Calculated properties

1. low-density a-InGaZnO<sub>4</sub> (ρ = 5.24 g/cm³), hydroxyl's O at interstitial H (charge +1): r²SCAN with a full core hole (remark: such values missed their lab check; a learned potential made the glass; some sites aren't minima in HSE06; some sites include a lasting rearrangement of the glass) edge-onset shift of the O K-edge X-ray absorption, same atom with versus without the defect, mean over 3 sites bonded to 1 In, 1 Ga and 1 Zn 1.90 eV, O K-edge XAS onset shift versus the same atom in the defect-free cell, averaged over 3 sites with 3 Zn neighbours 2.02 eV, ⟨ΔE<sub>centroid</sub>⟩ (O K-edge XAS, same atom with defect minus without, mean over 36 sites) 0.84 eV, shift in the centre of gravity of the O K-edge absorption with respect to the same atom in the absence of the defect, minimum across 36 sites 0.46 eV, O K-edge XAS center-of-mass shift relative to the same atom with no defect (top of the range over 36 sites) 1.42 eV